DD-PBE0 on HSE06 geometries predicts that the Hf vacancy (V_{Hf}) in HfZrO4 (space group Pc) (polar orthorhombic phase, Hf and Zr in alternate (001) planes, charge -1, spin 1/2, about C1 symmetry, nucleus: Zr with 7 O at 2.05 to 2.33 Å, 4.18 Å from the atom with the most spin) (remark: the state is in doubt; the isotropic part lacks core polarization) has an anisotropic component (A∥ − A_iso)/2 of the ⁹¹Zr hyperfine tensor of -0.18 MHz.
r²SCAN on HSE06 geometries predicts that the complex formed by the Si vacancy and a Zr-for-Si substitution (V_{Si}–Zr_{Si}) in alpha-quartz SiO2 (space group P3_221) (charge -1, spin 1/2, about C1 symmetry, nucleus: Zr with 6 O at 1.96 to 2.42 Å, part of the defect, 2.42 Å from the atom with the most spin) (remark: the isotropic part lacks core polarization; in a test radical the isotropic part was over 25% off the all-electron value) has an anisotropic component (A∥ − A_iso)/2 of the ⁹¹Zr hyperfine tensor of 0.39 MHz.
PBEsol on HSE06 geometries gives a vacancy of O next to a vacancy of O in monoclinic ZrO2 (space group P21/c) (charge +1, spin 1/2, on the O site with 4 Zr at a mean 2.21 Å and the O site with 3 Zr at a mean 2.09 Å, about C1 symmetry, nucleus: Zr with 6 O at 2.05 to 2.18 Å, 4.14 Å from the atom with the most spin) (remark: hardly checked against measurements for such a metal; the orbital term is left out, and may be large; the isotropic part lacks core polarization) an anisotropic component (A∥ − A_iso)/2 of the ⁹¹Zr hyperfine tensor of -9.04 MHz.
DD-PBE0 on HSE06 geometries gives a vacancy of Si in ZrSiO4 (space group I41/amd) (charge -1, spin 1/2, about C1 symmetry, nucleus: Zr with 8 O at 1.95 to 2.37 Å, 4.3 Å from the atom with the most spin) (remark: the state is in doubt; the isotropic part lacks core polarization) an anisotropic component (A∥ − A_iso)/2 of the ⁹¹Zr hyperfine tensor of -0.55 MHz.